First-principles data

3C-SiC (F-43m), W on C's site, charge +2, W relaxed off the site, no free-carrier scattering, 1e20 defects/cm³ by PBEsol (partly with r2SCAN force constants) + T-matrix and Boltzmann transport (remark: the same calculation in r2SCAN missed its lab check on dopants that give free carriers; the defect's scattering is probably a little low; may not be converged in the phonon mesh; from a small supercell, whose images affect the defect strongly) -> κ$_{lat}$(200 K) 144 W/m·K, κ$_{lat}$(400 K) 103 W/m·K, κ$_{lat}$(600 K) 81.4 W/m·K